Q: What does r²SCAN give for IrGeP in Pmn21?
A: The crystallographic density Dx is 10.29 g/cm³ and the cohesive energy Ec is 5.33 eV per atom.